Computed values

Ti₃Ta₃Ge₄ in C2, Si_Ge defect (site 2 of 3), sublattice concentration 1/12 by r²SCAN+SOC → DOS within ~0.4 eV of E_F 0.356 states/eV per atom
V₂W₆CN₇ in P3m1, P_N defect (site 7 of 7), P doping level: 14.3% by PBEsol → DOS within ~0.4 eV of E_F 0.439 states/eV per atom
Mg₂Au₄AgZn in P4/mmm, neutral Nᵢ defect, 32-atom simulation cell by r²SCAN → DOS within ~0.4 eV of E_F 0.248 states/eV per atom
Ni₂AuZn in I4/mmm by PBEsol → DOS within ~0.4 eV of E_F 1.066 states/eV per atom
ScNbRuRh in F-43m, neutral Nb-on-Rh antisite, 32-atom cell by GAM → DOS within ~0.4 eV of E_F 0.751 states/eV per atom
Ta₄Co₇Ag in R-3m, neutral Vac_Ta defect (next to 3 Ag, 9 Co and 4 Ta), 36-atom simulation cell by PBEsol → DOS within ~0.4 eV of E_F 1.178 states/eV per atom, largest on-site spin moment 0.000 μB
Zr₂Ti₂CrN₅ in R3m, neutral Ti_Zr defect (site 2 of 2), 40-atom simulation cell by r²SCAN+rVV10 → DOS within ~0.4 eV of E_F 0.347 states/eV per atom, spin polarisation near the Fermi level -8.04 %, total spin magnetic moment of the cell 9.297 μB, largest on-site spin moment 2.433 μB
Nb₂CoNi₃ in P6₃/mmc, Ru_Co defect, sublattice concentration 1/6 by optPBE-vdW → DOS within ~0.4 eV of E_F 1.424 states/eV per atom, spin polarisation near the Fermi level 0.07 %, largest on-site spin moment 0.698 μB
WSi₄C₅ in R3m by GFN1-xTB (tight binding) → DOS within ~0.4 eV of E_F 0.247 states/eV per atom, shear modulus (VRH average) 106.3 GPa, E_VRH 269.4 GPa, elastic stiffness constant C11 335.4 GPa, elastic stiffness constant C12 119.0 GPa, elastic stiffness constant C13 104.7 GPa
Rh6BSn4 in P63/mmc, Ga substituting for B, 1 in 4 by r²SCAN → DOS within ~0.4 eV of E_F 0.289 states/eV per atom
LaPo in Fm-3m by BEEF-vdW → DOS within ~0.4 eV of E_F 1.091 states/eV per atom
RhCoPd₂As₂ in P-4m2, Zn_Pd defect, sublattice concentration 1/8 by r²SCAN → DOS within ~0.4 eV of E_F 0.383 states/eV per atom
ZrMn₆Ge₆ in P6/mmm, Ga_Ge defect (site 2 of 3), Ga doping level: 5.56% by r²SCAN → DOS within ~0.4 eV of E_F 0.362 states/eV per atom, spin polarisation near the Fermi level 4.33 %, total spin magnetic moment of the cell 38.18 μB, largest on-site spin moment 2.371 μB
WN in I4₁md by PBEsol → DOS within ~0.4 eV of E_F 0.408 states/eV per atom
V₆RuPd in Pm-3, neutral Va_Pd defect, 32-atom simulation cell by HSE06 → DOS within ~0.4 eV of E_F 0.683 states/eV per atom
Cu2AlTeSe2 in Cmc21 by PBEsol → DOS within ~0.4 eV of E_F 0.504 states/eV per atom
Ta₃V₃Nb in R-3 by LDA → DOS within ~0.4 eV of E_F 1.563 states/eV per atom
TiSn₃S₆Te₂ in P3m1, neutral Vac_S defect (site 5 of 6), 36-atom simulation cell by HSE06+D3(BJ) → DOS within ~0.4 eV of E_F 0.167 states/eV per atom
Ti₂Al₅ in I4/mmm, neutral Alᵢ defect, 35-atom simulation cell by WC → DOS within ~0.4 eV of E_F 0.653 states/eV per atom
Zr₅Al₂Sn in Fmmm by HSE06 → DOS within ~0.4 eV of E_F 0.851 states/eV per atom
Ca₄MgIn₃ in R-3m, Ag_Mg defect, sublattice concentration 1/4 by r²SCAN+SOC → DOS within ~0.4 eV of E_F 0.475 states/eV per atom
TaW3S3Se5 in P1, Bi substituting for W (next to 1 S and 5 Se), 1 in 6 by r²SCAN+D3(BJ) → DOS within ~0.4 eV of E_F 0.409 states/eV per atom
NpAu2Si2 in I4/mmm, neutral Si-on-Au antisite, 25-atom cell by PBEsol → DOS within ~0.4 eV of E_F 1.460 states/eV per atom, spin polarisation near the Fermi level 76.22 %, total spin magnetic moment of the cell 20.74 μB, largest on-site spin moment 3.799 μB
Sr₃FeSn₂O₉ in P-3m1 by HSE06 → DOS within ~0.4 eV of E_F 0.074 states/eV per atom, spin polarisation near the Fermi level 99.88 %, largest on-site spin moment 3.714 μB